Crystal  Space group  Case  Method  Remark  Result
Ca4Pb6As6O24BrCl  P-3  -  HSE  -  electron band mass 0.93 m_0
(110)-oriented Zr2PdGa surface  P4/mmm  film 4.3 angstroms in thickness  HSE  -  work function Φ 3.7 eV
Ni4AuAl3  P4/mmm  neutral Ni-on-Al antisite (site 3 of 3), 32-atom cell, from the pure elements  MACE-MPA-0 (machine-learned potential)  -  ΔE_f 1.3 eV
HfZr5In6  Immm  -  GGA-PBEsol  without LO-TO splitting  highest Γ-point phonon frequency 200 cm-1
NaCl-type ScSe  -  -  GGA-PBEsol  -  electronic density of states near the Fermi level (within about 0.4 eV) 0.601 states/eV per atom
ThTlAuS3  Cmcm  -  GGA-PBEsol  -  orientationally averaged effective hole mass (harmonic average) 0.804 m_0; median of the energy distribution of optical transitions 4.321 eV
PtCu4Ni2  P-1  -  N12  -  electronic density of states near the Fermi level (within about 0.4 eV) 0.802 states/eV per atom
Ta2Nb9  C2/m  -  r²SCAN-L  -  theoretical energy gap 0.0 eV
(11-20)-oriented AgCrTe2 surface  R-3m  film 3.9 angstroms in thickness  MGGAC  doubtful  electronic density of states near the Fermi level (within about 0.2 eV) 0.311 states/eV per atom
Ca3Y  P4/nmm  neutral yttrium vacancy, 32-atom host supercell  GGA-PBEsol  -  electronic density of states near the Fermi level (within about 0.4 eV) 1.351 states/eV per atom
Sc4TeSe3  Pmmm  neutral Se-on-Te antisite, 32-atom cell, from the pure elements  r²SCAN+rVV10  -  ΔE_f -1.3 eV
Au5Zn2Ga2  -  (001) film, about 10 Å thick (on the ordered crystal's own axes), with Cu for the outermost Au  DFT-LDA  -  electronic density of states near the Fermi level (within about 0.2 eV) 0.269 states/eV per atom
TiCo4Ge6  I-42m  -  r²SCAN+rVV10  -  electronic density of states near the Fermi level (within about 0.4 eV) 0.529 states/eV per atom
(100)-oriented SrSnS2 surface  P21/m  film 4.2 angstroms in thickness  HSE  -  ionization potential (IP) 4.8 eV
Sn2SSe3  R-3m  freestanding sheet, 1-layer slab  HSE06+D3  -  ionization potential (IP) 6.7 eV
(001)-oriented Co2C surface  Pnnm  film 5.7 angstroms in thickness  GGA-PBEsol  -  mean nearest-neighbour distance 1.842 Å; film thickness (nucleus to nucleus) 4.292 Å; separation of the closest pair of atoms 1.810 Å
Nb5Co  Cmmm  (010) surface, 13.3 Å film  r²SCAN  -  electronic density of states near the Fermi level (within about 0.2 eV) 1.027 states/eV per atom
HgCr2O4  I41/amd  neutral hydrogen interstitial defect, 28-atom host supercell  BEEF-vdW  doubtful  total spin magnetic moment of the cell 0.317 Bohr magnetons; maximum local spin moment 2.820 Bohr magnetons
Ag8Al  I4/mmm  (100) surface, 4.3 Å film  AM05  doubtful  electronic density of states near the Fermi level (within about 0.2 eV) 0.233 states/eV per atom
BaSr2CaSe4  P2/m  substitutional antimony on the selenium site (next to 2 Ba, 1 Ca and 3 Sr), substituted fraction x = 1/16  DD-RSH-CAM  -  total spin magnetic moment of the cell 1 Bohr magnetons; maximum local spin moment 0.504 Bohr magnetons
Hf2Pt2GaBi  I-42d  -  GGA-PBEsol  -  orientationally averaged effective hole mass (harmonic average) 0.368 m_0
TiMo5PtAl  Pmm2  neutral platinum-on-titanium antisite, 32-site supercell, all Δμ = 0 relative to the elemental phases  SevenNet-0 (machine-learned potential)  -  ΔE_f 1.0 eV
(110)-oriented La2Fe2P2N surface  C2/m  film 10.4 angstroms in thickness  r²SCAN  -  mean nearest-neighbour distance 2.110 Å; film thickness (nucleus to nucleus) 9.617 Å; separation of the closest pair of atoms 1.730 Å
VFe8Pd3  Pmmm  -  r²SCAN  doubtful  electronic density of states near the Fermi level (within about 0.4 eV) 0.809 states/eV per atom; spin polarization around the Fermi energy -69.40 %; maximum local spin moment 2.985 Bohr magnetons